{"formula": "4H-SiC", "sg": "P63mc", "case": "Ru on Si's site, 4H polytype, hexagonal (h) Si site, charge +1, 1 unpaired electron, no free-carrier scattering, 1e20 defects/cm³, averaged over directions", "xc": "r2SCAN + T-matrix and Boltzmann transport", "remark": "this method missed its lab check on dopants that give free carriers; the defect's scattering is probably a little low; leaves out scattering by the defect's spin or reorientation; rough, as its electronic state depends on the k-points; sensitive to a small gap between the defect's levels", "phonon thermal conductivity at room temperature with defect-induced force-constant changes but no mass difference [W/m-K]": 291}